Simulation summary

crystal	symmetry	case	method	remark	result
ZnGaInO4	P2/m, monoclinic	interstitial O complexed with H at an interstitial site (O_i–H_i), Ga and Zn arranged in rows, defect charge 0, total spin 1/2, approximate point group C1	PBEsol on HSE06 geometries	this charge is never the stable one	total net spin on gallium atoms 0.00 electrons; total net spin on hydrogen atoms 0.01 electrons; total net spin on indium atoms 0.00 electrons; total net spin on oxygen atoms 0.95 electrons; total net spin on zinc atoms 0.04 electrons
monoclinic Ga2O3	-	missing Ga atom complexed with Ga-site Si (V_Ga–Si_Ga), spin-1/2 complex with charge -1 and roughly Cs symmetry, on one Ga site with 4 bonds to O averaging 1.84 Å and another with 4 averaging 1.84 Å	DD-PBE0 on HSE06 geometries	this charge is never the stable one	total net spin on gallium atoms -0.01 electrons; total net spin on oxygen atoms 1.02 electrons; total net spin on silicon atoms 0.00 electrons
wurtzite GaN	-	H at an interstitial site complexed with N-site P (H_i–P_N), 0 charge state, S = 1/2, symmetry close to Cs	DD-PBE0 on HSE06 geometries	this charge is never the stable one	total net spin on gallium atoms 0.26 electrons; total net spin on hydrogen atoms 0.35 electrons; total net spin on nitrogen atoms 0.23 electrons; total net spin on phosphorus atoms 0.16 electrons